First-principles data

PbOsF6 (lead osmium fluoride) (#148) was studied in DFT (PBEsol), where its density ρ equals 6.291 g/cm^3, its average nearest-neighbour interatomic distance equals 2.009 Å, its unit cell dimension a equals 5.506 Å, its c lattice constant equals 15.43 Å and its mean Os-site bond distance (CN = 6) equals 1.945 Å.
intermetallic W2Ga (#69) was studied in r2SCAN meta-GGA, where its density ρ equals 15.69 g/cm^3, its average nearest-neighbour interatomic distance equals 2.705 Å and its average bond length from Ga to its 10 closest atoms equals 2.765 Å.
Within r2SCAN meta-GGA, intermetallic InAl2 (#139) is found to have a density ρ of 4.844 g/cm^3, an average nearest-neighbour interatomic distance of 2.871 Å, a unit cell dimension a of 3.027 Å, a c lattice constant of 12.63 Å and a mean Al-site bond distance (CN = 12) of 2.978 Å.
Au2CdSiTe4 (#121) was studied in r2SCAN meta-GGA, where its density ρ equals 7.018 g/cm^3, its average nearest-neighbour interatomic distance equals 2.642 Å, its unit cell dimension a equals 6.327 Å, its c lattice constant equals 12.35 Å and its mean Au-site bond distance (CN = 4) equals 2.727 Å.
BaSrScNbO6 (Cm) was studied in r2SCAN meta-GGA, where its density ρ equals 5.611 g/cm^3, its average nearest-neighbour interatomic distance equals 2.141 Å, its unit cell dimension a equals 9.981 Å, its b-axis length equals 5.771 Å, its c lattice constant equals 5.781 Å and its conventional unit-cell parameter β equals 125.3 degrees.
Zr3Te (zirconium telluride) (#221) was studied in r2SCAN meta-GGA, where its density ρ equals 7.611 g/cm^3, its average nearest-neighbour interatomic distance equals 3.140 Å, its unit cell dimension a equals 4.440 Å and its mean Zr-site bond distance (CN = 12) equals 3.140 Å.
Nd3BaN (neodymium barium nitride) (#221) was studied in DFT (PBEsol), where its density ρ equals 7.601 g/cm^3, its average nearest-neighbour interatomic distance equals 2.726 Å, its unit cell dimension a equals 5.034 Å and its mean Ba-site bond distance (CN = 12) equals 3.560 Å.
SrCoO6Br (P312) was studied in HSE06 hybrid DFT, where its density ρ equals 4.844 g/cm^3, its average nearest-neighbour interatomic distance equals 1.867 Å, its unit cell dimension a equals 4.848 Å, its c lattice constant equals 5.430 Å and its mean Br-site bond distance (CN = 6) equals 1.775 Å.